DFT results

When the silicon nitride wet-etch step in which water, aided by H<sub>3</sub>PO<sub>4</sub>, cleaves the Si-N bond of the model cluster Si(NHSiH<sub>3</sub>)(NH<sub>2</sub>)<sub>2</sub>-NH<sub>2</sub> in aqueous solution (3 extra explicit H2O, [etchant] = 1 M, associative pathway) is calculated with ωB97M-V/SMD//B3LYP-D4 (remark: this method missed its lab check), the electronic energy of the entrance-channel complex relative to the separated-reactant asymptote is -80.6 kJ/mol, the ΔE<sub>elec</sub> of TS1 (Si-O formation) vs. separated reactants is -63.9 kJ/mol, the ΔE<sub>elec</sub> of the first intermediate (adduct) vs. separated reactants is -97.3 kJ/mol, the TS2 electronic energy (2 × H transfer, vs. free reactants) is -79.9 kJ/mol, the electronic energy of the second intermediate (adduct) relative to the isolated reactants is -149.5 kJ/mol and the ΔE<sub>el</sub> of the Si–N bond-breaking transition state TS3 vs. separated reactants is -108.9 kJ/mol.
We ran ωB97M-V/SMD//B3LYP-D4 on the aqueous cleavage of the Si-N bond of Si(OH)2F-NHSiH3 (a cluster model of silicon nitride) by HF (3 further explicit waters, etchant at 1 mol/L, associative path) (remark: this method missed its lab check) and found that its electronic energy of the entrance-channel complex relative to the separated-reactant asymptote is -34.8 kJ/mol, its electronic energy ΔE of transition state 1 (2 hydrogen transfers and Si–F bond formation) referenced to the free reactants is -18.8 kJ/mol, its ΔE<sub>elec</sub> of the first intermediate (adduct) vs. separated reactants is -54.2 kJ/mol, its relative electronic energy of TS2 (H transfer, separated reactants as zero) is -44.9 kJ/mol, its electronic energy of the second intermediate (adduct) relative to the isolated reactants is -83.2 kJ/mol and its ΔE<sub>el</sub> of the Si–N bond-breaking transition state TS3 vs. separated reactants is -74.2 kJ/mol.